MnNi5 [Cmmm] by r2SCAN meta-GGA => shear modulus 100 GPa, Young's modulus 257 GPa
LaSi [Cmcm] by r2SCAN meta-GGA => shear modulus 45 GPa, Young's modulus 112 GPa
TiMnFe4 [F-43m] by r2SCAN meta-GGA => shear modulus 86 GPa, Young's modulus 218 GPa
InGeSe [R-3m] by r2SCAN+rVV10 => shear modulus 20 GPa, Young's modulus 51 GPa